Simulation summary

compound  symmetry  case  theory  remark  result
W2Ir5Pt  Amm2, orthorhombic  Ag_Ir (site 2 of 3), 1 in every 20 substituted  DFT (LDA)  doubtful: it includes the strain energy of another functional's geometry  substitution energy 1.87 eV
MnAu2Ag  I-4m2, tetragonal  Pd_Ag, 1 in every 9 substituted  DFT-PBEsol  -  density of states within about 0.4 eV of the Fermi level 0.406 states/eV per atom; spin polarisation near the Fermi level -28.47 %; net spin moment of the cell 37.86 μB; largest spin moment on one atom 4.066 μB
BaRuPtO6(11-20) surface  P312, trigonal  5.3 Å slab  r2SCAN+rVV10  -  largest spin moment on one atom 0.823 μB
TiWMo2Si8  P4/mmm, tetragonal  neutral V_W, 48 atoms per supercell  TM  -  density of states within about 0.4 eV of the Fermi level 0.269 states/eV per atom
Ba2TiRuO6  P4/mmm, tetragonal  -  DFT-HSE06  -  density of states within about 0.4 eV of the Fermi level 0.302 states/eV per atom
ordered Mg0.25Hg0.75Se0.5Te0.5  Cmm2, orthorhombic  S_Se, 1 in every 8 substituted  SCAN+rVV10  -  theoretical gap between filled and empty levels 0.047 eV
Ba2AuO4(001) surface  I4/mmm, tetragonal  6.4 Å slab  DFT-HSE06  -  density of states within about 0.2 eV of the Fermi level 0.051 states/eV per atom
Sr2PbO4-type manganese orthogermanate(010) surface  -  13.9 Å slab  DFT-HSE06  not the ground state; doubtful: the result may have an error that comes from the set-up or the analysis  largest spin moment on one atom 4.389 μB
Cu7GaSi2  I4/mmm  (100) surface, 4.0 Å film  DFT-PBEsol  -  density of states within about 0.2 eV of the Fermi level 0.312 states/eV per atom
Sr2Ga2Ge  C2/m, monoclinic  -  DFT-r2SCAN  -  lattice constant a 12.09 Å; lattice constant b 4.240 Å; lattice constant c 11.48 Å
ordered Ge0.75Si0.25  C2, monoclinic  Al_Si (next to 3 Ge and 1 Si), 1 in every 6 substituted  rSCAN  doubtful: it includes the strain energy of another functional's geometry  substitution energy 0.46 eV
La3PS2  C2/m, monoclinic  -  DFT-PBEsol  -  formation energy -2.06 eV/atom
Ni3Ag6InSb  Cm  -  PET-OMat-S (machine-learned potential)  -  formation energy 0.11 eV/atom
2H-tungsten ditelluride  P63/mmc, hexagonal  As_W, 1 in every 8 substituted  mTASK  doubtful: the moment doesn't fit the electron count, so bands are partly filled on this k-mesh  theoretical gap between filled and empty levels 0.000 eV
NaCeSe2(11-20) surface  R-3m, rhombohedral  12.7 Å slab  LDA+U  -  net magnetic moment 0.25 μB/atom
SrPtGa(11-20) surface  P-6m2, hexagonal  6.5 Å slab  DFT-HSE06  doubtful  density of states within about 0.2 eV of the Fermi level 0.370 states/eV per atom
In3Se4  R-3m, rhombohedral  Ca_In (3-fold site), 1 in every 12 substituted  r2SCAN+D4  doubtful  density of states within about 0.4 eV of the Fermi level 0.171 states/eV per atom
ordered Zr0.25Ti0.75CoNiZn  I222, orthorhombic  -  SevenNet-0 (machine-learned potential)  doubtful: it relaxed to a cell whose proportions differ from the given one's by over 8%  volume 12.8 Å³/atom
MgHfSb  Fmmm, orthorhombic  -  DFT-HSE06  -  volume 23.0 Å³/atom
CoNi2Cu2  C2, monoclinic  -  DFT-r2SCAN  -  lattice constant a 4.340 Å; lattice constant b 12.38 Å; lattice constant c 2.480 Å; density 9.212 g/cm³; mean distance to the nearest neighbour 2.463 Å; mean distance from Cu to its 12 nearest neighbours 2.493 Å
Cs3Ag3As2  R-3m, rhombohedral  -  DFT-r2SCAN  -  elastic constant C33 39.65 GPa; elastic constant C44 9.02 GPa; Poisson's ratio (Hill average) 0.337; longitudinal speed of sound in a polycrystal 2.418 km/s; transverse speed of sound in a polycrystal 1.200 km/s; elastic Debye temperature 124.5 K
CuNiV2O7  Cc, monoclinic  -  MACE-MPA-0 (machine-learned potential)  -  transverse speed of sound in a polycrystal 2.633 km/s; elastic Debye temperature 365.0 K
ordered Sn0.5GeSi1.5N4  R-3m, rhombohedral  neutral V_N (next to 1 Ge and 3 Si), pure-element reservoirs, 28-atom supercell  PET-OMAD-S+D3(BJ) (machine-learned potential)  -  formation energy 3.46 eV
TiV2MoN4  P3m1  W substituting for Mo, 1 in 4  DFT-PBEsol  -  density of states within about 0.4 eV of the Fermi level 0.400 states/eV per atom
CrMnAl  I4mm  (100) surface, 4.2 Å film  MACE-MPA-0 (machine-learned potential)  -  surface energy 2.46 J/m2
C14 Nb2Ni3Si(10-10) surface  -  8.3 Å slab  DFT (LDA)  -  density of states within about 0.2 eV of the Fermi level 1.306 states/eV per atom
MgFeIr2  Fm-3m, cubic  -  rVV10  -  lowest optical phonon at the zone centre (negative if imaginary) 139.2 cm⁻¹
Ni2CuAl  I-4m2  (100) surface, 7.1 Å film  optB88-vdW  -  density of states within about 0.2 eV of the Fermi level 0.732 states/eV per atom
In3Ga3N2As4  Cm  neutral As vacancy (site 1 of 3), 36-atom cell, from the pure elements  r2SCAN+D3(BJ)-ATM  -  formation energy 2.46 eV
Mg4PtPdGe2(11-20) surface  P-6m2, hexagonal  8.8 Å slab  MS-B86bl  -  density of states within about 0.2 eV of the Fermi level 0.214 states/eV per atom
CaMg5La2(100) surface  I4/mmm, tetragonal  12.4 Å slab  PET-OMAD-S (machine-learned potential)  -  surface energy 0.65 J/m2
MgZrCo  Cmcm  neutral Zr vacancy, 36-atom cell  DFT-PBEsol  -  mean outward shift of the defect site's first shell of neighbours -0.149 Å; largest shift of a host atom 0.378 Å